Calculated properties

[HSE06+D3(BJ)] ScSb₅Se₃Te₆ (P1, No. 1), neutral tellurium vacancy (V_Te) (site 1 of 6), 30-atom cell, from the pure elements (remark: doubtful: it includes the strain energy of another functional's geometry): ΔE_f = 2.16 eV
[mBEEF] RuPtGa2 (P4/mmm), neutral Ru vacancy, 32-atom cell, from the pure elements (remark: doubtful: it includes the strain energy of another functional's geometry): ΔE_f = 1.01 eV
[DFT-HSE06] TaW3Mo4 (Pmmm), neutral Ta vacancy, 32-atom cell, from the pure elements (remark: doubtful: it includes the strain energy of another functional's geometry): ΔE_f = 5.39 eV
[GAM] HgTl₂Se₂ (P2₁/c, No. 14), neutral selenium vacancy (V_Se), 30-atom cell, from the pure elements (remark: doubtful: it includes the strain energy of another functional's geometry): ΔE_f = 0.16 eV
[DFT-r2SCAN] IrFeB (Fdd2, No. 43), neutral carbon at an interstitial site (Cᵢ), 24-atom cell, from the pure elements: ΔE_f = 2.09 eV
[DFT-r2SCAN] VTaGe (P4/nmm, No. 129), neutral germanium on the vanadium site (Ge_V), 24-atom cell, from the pure elements: ΔE_f = 1.70 eV
[DFT-PBEsol] TaPd7 (C2/m), neutral Pd vacancy (next to 10 Pd and 2 Ta), 32-atom cell, Pd-rich: ΔE_f = 2.06 eV
[PET-OMat-S (machine-learned potential)] Sn₃Pb₃S₄Se₂ (P3m1, No. 156), neutral lead vacancy (V_Pb) (site 1 of 3), 36-atom cell, from the pure elements: ΔE_f = 0.97 eV
[r2SCAN+rVV10] In3GaTe3S (Cm), neutral S-on-In antisite (4-fold site), 32-atom cell, from the pure elements: ΔE_f = 2.32 eV
[r2SCAN-L] NiCu2Si (I-4m2), neutral Cu vacancy (site 2 of 2), 32-atom cell, from the pure elements (remark: doubtful: it includes the strain energy of another functional's geometry): ΔE_f = 0.32 eV
[DFT-PBEsol] Au₁₅Pt (P-6m2, No. 187), neutral gold vacancy (V_Au) (site 3 of 5), 32-atom cell, Au-rich: ΔE_f = 0.79 eV
[DFT-r2SCAN] Nb₄Hf₂CN₅ (P3m1, No. 156), neutral hafnium vacancy (V_Hf) (next to 6 N), 48-atom cell, from the pure elements: ΔE_f = 2.32 eV
[DFT (LDA)] Ti5In3 (Cmmm), neutral In vacancy (next to 4 In and 8 Ti), 32-atom cell, In-rich (remark: doubtful: it includes the strain energy of another functional's geometry): ΔE_f = 2.40 eV
[DFT-HSE06] Ni₆HfSi₄ (P-6m2, No. 187), neutral hydrogen at an interstitial site (Hᵢ), 33-atom cell, from the pure elements (remark: doubtful: it includes the strain energy of another functional's geometry): ΔE_f = 0.61 eV
[PET-MAD-S 1.6 (machine-learned potential)] Au₃RhCa₄ (R-3m, No. 166), neutral rhodium on the gold site (Rh_Au) (14-fold site), 32-atom cell, from the pure elements: ΔE_f = 1.04 eV
[DFT-r2SCAN] LaY2In (I-4m2), neutral La vacancy, 36-atom cell, from the pure elements: ΔE_f = 1.37 eV
[DFT-r2SCAN] Al₂Ga₅As₆Sb (R3m, No. 160), neutral gallium vacancy (V_Ga) (site 4 of 5), 42-atom cell, from the pure elements: ΔE_f = 3.53 eV
[r2SCAN-L] ordered CdS₀.₈₇₅Se₀.₁₂₅ (P3m1, No. 156), neutral selenium on the sulfur site (Se_S) (site 1 of 7), 48-atom cell, from the pure elements (remark: doubtful: it includes the strain energy of another functional's geometry): ΔE_f = 0.20 eV
[DFT-PBEsol] GaRhLi₂ (F-43m, No. 216), neutral lithium vacancy (V_Li) (next to 4 Ga and 4 Li), 32-atom cell, from the pure elements: ΔE_f = 1.08 eV
[DFT-r2SCAN] ordered Sr₀.₇₅Ca₀.₂₅Al₂ (Cm, No. 8), neutral aluminum vacancy (V_Al) (site 1 of 4), 36-atom cell, from the pure elements: ΔE_f = 1.37 eV
[DFT-HSE06] AuKRbP (Ama2, No. 40), neutral rubidium on the gold site (Rb_Au), 32-atom cell, from the pure elements (remark: doubtful: it includes the strain energy of another functional's geometry): ΔE_f = 2.42 eV
[DFT-HSE06] Al₆Ag (I4/mmm, No. 139), neutral aluminum vacancy (V_Al) (site 1 of 3), 35-atom cell, Ag-rich (remark: doubtful: it includes the strain energy of another functional's geometry): ΔE_f = 0.66 eV
[r2SCAN+D3(BJ)] ZrHfS₂Se₂ (P2₁/m, No. 11), neutral zirconium on the hafnium site (Zr_Hf), 24-atom cell, from the pure elements: ΔE_f = -0.02 eV
[LAK] CaMg14Hf (P4/mmm), neutral Mg vacancy (site 2 of 5), 32-atom cell, from the pure elements (remark: doubtful: it includes the strain energy of another functional's geometry): ΔE_f = 0.96 eV
[SevenNet-0 (machine-learned potential)] Cd2HgSe2Te (Cm), neutral Hg-on-Cd antisite (next to 2 Se and 2 Te), 36-atom cell, from the pure elements: ΔE_f = 0.73 eV
[DFT-r2SCAN] Ga₉NAs₈ (P31m, No. 157), neutral arsenic self-interstitial (Asᵢ), 36-atom cell, from the pure elements: ΔE_f = 2.14 eV
[DFT-r2SCAN] Pb₆SSe₂Te₃ (P3m1, No. 156), neutral selenium on the tellurium site (Se_Te) (site 1 of 3), 36-atom cell, from the pure elements: ΔE_f = -0.32 eV
[SOGGA] YLuS3 (Cmcm), neutral Lu interstitial, 30-atom cell, from the pure elements (remark: doubtful: it includes the strain energy of another functional's geometry): ΔE_f = 1.10 eV
[r2SCAN+SOC] CuYSi (P4/nmm, No. 129), neutral silicon vacancy (V_Si), 24-atom cell, from the pure elements: ΔE_f = 2.96 eV
[DFT-HSE06] Ti2VMo5N4 (Pmm2), neutral N vacancy (next to 5 Mo and 1 V), 24-atom cell, from the pure elements (remark: doubtful: it includes the strain energy of another functional's geometry): ΔE_f = 1.19 eV
[DFT-PBEsol] TiCaO₃ (R-3, No. 148), neutral oxygen self-interstitial (Oᵢ), 40-atom cell, from the pure elements: ΔE_f = 0.98 eV
[DFT-PBEsol] Cu₃Na₂FrP₂ (R-3m, No. 166), neutral phosphorus on the copper site (P_Cu), 32-atom cell, from the pure elements: ΔE_f = 1.32 eV